Calculated properties

We ran rev-vdW-DF2 on COOH adsorbed on the (111) face of rhodium with an existing adlayer of 1.9 acac/nm² (1.57 nm² cell, acac: acetylacetonate) and found that its shortest O-Rh distance (adsorbate O, surface Rh) is 2.20 Å, its shortest C-Rh distance (adsorbate C, surface Rh) is 1.96 Å, its r<sub>max</sub>(O–C), adsorbate-internal bonds is 1.32 Å and its oxygen–hydrogen bond length in the adsorbate is 1.01 Å.